DFT results

The band of the Si-O stretch of O bonded to Si and Zn (one mode per cell) at the reacting site after the step Zn-O-H* + Hf(NMe2)4 → Zn-O-Hf(NMe2)3* + HNMe2 (earlier: ZnMe2 binds at O-H and loses Me as CH4, then H2O replaces the grafted group's Me with OH, releasing CH4) on OH-terminated α-cristobalite SiO2(101) with 4.9 single Si-OH groups per nm² (A_cell = 1.6 nm²) was studied in r2SCAN+rVV10 (remark: not checked against measurements; the product may have lower forms), where its infrared intensity (per cell, field normal to the surface) equals 230 km/mol.